Computed values

Crystal	System	Theory	Remark	Result
the gas-phase dissociative ionization e⁻ + HfHF3 → HfF3⁺ + H + 2 e⁻	-	B2GP-PLYP-D3(BJ)//ωB97X-D3(BJ)	not checked against measurements	Eth (thermochemical, 0 K) 11.38 eV
In-Ga-Zn oxide (amorphous, 4:2:3 metal atomic ratio)	O atom (bonded to 3 In and 1 Ga; 3.94 Å from the defect) at interstitial H (charge -1; as a hydroxyl; nearest metals Ga at 2.4 Å, Zn at 2.6 Å, Zn at 2.8 Å, In at 2.9 Å and Ga at 3.0 Å)	HSE06 on r2SCAN geometries	such values missed their lab check; a learned potential made the glass; metals trap two of the electrons, and in HSE06 such forms are almost never as stable as charge +1	C_Q(¹⁷O) 1.94 MHz
the gas-phase reaction C6H5NH2 + Si(OH)3(Si(OH)3) → SiH(OH)3 + Si(OH)3(NHC6H5)	second reactant: a molecular model of an oxygen vacancy, which is an Si-Si bond; surface modeled: silica	CCSD(T)//ωB97X-D3(BJ)	not checked against measurements	ΔHr(T = 298 K) -100.1 kJ mol⁻¹
clean W(110) surface	reaction Mo(NtBu)2(NMe2)2 → Mo(NtBu)2(NMe2)* + NMe2* (Mo(NtBu)2(NMe2)2 = bis(tert-butylimido)bis(dimethylamido)molybdenum) at a full inhibitor layer of ethanol (bound by EtOH → C2H5O* + ½ H2; 6.7 per nm²), less one molecule per cell,, simulation cell cross-section 1.48 nm²	r2SCAN+rVV10	its electronic state is in doubt; the reference layer relaxed to a lower form	interatomic distance between the reacting molybdenum and nitrogen atoms at the transition state 2.83 Å; interatomic distance between the reacting nitrogen and tungsten atoms at the transition state 2.28 Å
an isolated pair of neutral Ca and Pd atoms	lowest electronic state found, relative to the separate atoms	scalar-relativistic r2SCAN	not checked against measurements	interatomic potential at 2 Å -2.306 eV
iridium (Ir)	migration of the Nb_Ir–Vac_Ir pair, path: the lowest for long-range travel	r²SCAN	a rival form or path lies close; the same calculation in PBEsol missed its lab check	lowest principal value of the migration dipole tensor, P_saddle − ⟨P_ground⟩ with the ground state averaged over its orientations (positive when it dilates the lattice) -4.1 eV; intermediate principal value of the saddle-point elastic dipole tensor relative to the orientation-averaged ground state (positive = expansive) 7.4 eV; maximum eigenvalue of the elastic dipole difference P_saddle − ⟨Pgs⟩, with ⟨ ⟩ the average over orientations (positive = expansive) 21.3 eV
HfCp2Me2 adsorbed on TiN(111), with a full layer of O in the places of the next N	not dissociated, surface concentration 1.08E14 cm-2	vdW-DF2	an idealized termination; a bond of the surface opens	shortest bond from adsorbate C to surface Ti 2.35 Å
O vacancy with added N near the interface of orthorhombic Hf0.5Zr0.5O2(100) on amorphous SiO2	offset 0.7 Å from interface no. 1 toward the interior of the orthorhombic Hf0.5Zr0.5O2	r²SCAN	one site in one model; includes a wider rearrangement of the stack; its depth differs with its charge; the same calculation in HSE06 missed its lab check	Fermi energy, from the orthorhombic Hf0.5Zr0.5O2 VBM, at which charge states +4 and +3 are equally stable 1.30 eV
p(2×2) asymmetric-dimer reconstruction of clean Si(100)	O atom (in C5H7O; bonded to C, and to Si of the surface) of reacted acetylacetone (enol) (split into C5H7O (on Si) and OH (on Si)), areal coverage of 0.85 per square nanometer	r2SCAN ΔSCF on r2SCAN+rVV10 geometries	not checked against measurements; other products may be lower	initial-state part of the O 1s shift (relative to O bonded to C in gaseous Hacac) 2.96 eV
amorphous Al2O3 with 7.2 OH/nm²	MoCl5 adsorbed on a full inhibitor layer of benzotriazole (bound by benzotriazole + OH* → C6H4N3* + H2O; 3.6 per nm²), less one molecule per cell,, simulation cell cross-section 1.11 nm²	r2SCAN+rVV10	not checked against measurements; one patch of a glass that a learned potential made; the slab has a lower form	adsorption energy for molecular (undissociated) adsorption, negative if favourable -1.56 eV
bare Au(111) surface	ordered monolayer of the phosphonic acid C6H7O3P (R-PO(OH)2 → RPO3H* + ½ H2, R = phenyl), 3.43 molecules/nm², 1 per cell	rev-vdW-DF2	without the herringbone reconstruction	average number of bonds anchoring the adsorbate to the surface 2 per molecule; mean bond length between adsorbate O and surface Au 2.28 Å
pair of neutral Co and Bi atoms in vacuum	lowest state identified, negative values mean the bismuth end is negative	scalar-relativistic r2SCAN	-	electric dipole moment at an internuclear distance of 0.8 Å -1.49 D; electric dipole moment at an internuclear distance of 0.9 Å -0.06 D; electric dipole moment at an internuclear distance of 1 Å -0.02 D; electric dipole moment at an internuclear distance of 1.1 Å 0.57 D; electric dipole moment at an internuclear distance of 1.2 Å 0.07 D; electric dipole moment at an internuclear distance of 1.3 Å 0.26 D